Computed values

[r2SCAN] LuInO3 (R-3): net magnetization = 0.0 μB per atom
[r2SCAN] YPd (Pm-3m): crystallographic density Dx = 7.58 g/cc, formation energy with respect to competing phases = 34 meV per atom, energy of cohesion = 5.00 eV per atom, electronic DOS g(EF) = 0.56 per eV per atom
[r2SCAN] Na2MoO4 (Cmcm): crystallographic density Dx = 3.29 g/cc, energy of cohesion = 4.94 eV per atom; vs experimental value: Na2MoO4 (cubic, H1_1 type, Fd-3m): density = 3.6 g/cm³
[the study of a defect (r2SCAN, against HSE06's band edges)] UO2Cl2 (Pnma), F on O's site: defect formation energy E_f (EF at midgap, most favorable chemical potentials) = -0.05 eV
[rev-vdW-DF2] ordered Ta2Se0.5S0.5 (P4mm): average volume per atom = 18 Å3/atom
[r2SCAN+rVV10] LiBeP (P4/nmm): crystallographic density Dx = 2.01 g/cc, formation energy with respect to competing phases = -127 meV per atom, energy of cohesion = 3.68 eV per atom; vs experimental value: density = 1.98 g/cm³ (anti-PbFCl type)
[r2SCAN+rVV10] La2RhPtH (Amm2): ΔHf = -0.9 eV per atom
[PBE] Ti3Ta2Ga2C4 (R-3m), compare: mixture: bandgap (GGA-PBE) = 0.00 eV
[the study of a defect in DD-RSH-CAM (on r2SCAN's structures)] Rb2Na3AlO4 (C2), hydrogen in an interstitial position (H_i): Hi donor transition level below the CBM, calculated with DD-RSH-CAM = 1.41 eV, DD-RSH-CAM acceptor transition level of the defect relative to the valence band maximum = 4.96 eV, deepest defect level from the nearest band edge (DD-RSH-CAM) = 1.41 eV
[r2SCAN] Li2CuP (P63/mmc): crystallographic density Dx = 3.36 g/cc, energy of cohesion = 3.25 eV per atom, electronic DOS g(EF) = 0.082 per eV per atom
[r2SCAN] RaPd2P2 (P4/mmm): ΔHf = -0.8 eV per atom
[r2SCAN] Mg3PdPt4(201) surface (Pbam): surface energy γ = 1.5 J/m²
[r2SCAN+rVV10] ScAlO3 (R3c): net magnetization = 0.0 μB per atom
[PBE] Ca2PtIn (Fm-3m): ΔHf = -0.6 eV per atom
[r2SCAN] Dy6Ni16Si7 (Fm-3m), hydrogen in an interstitial position (H_i) (remark: 4f moments left out): single-atom hydrogen binding energy in the host = 1.38 eV, lattice volume expansion due to a single hydrogen interstitial = -0.9 Å³, change in total magnetic moment of the cell on adding one H atom = 0.00 Bohr magnetons
[r2SCAN] BaYPd2 (Pmmn): net magnetization = 0.0 μB per atom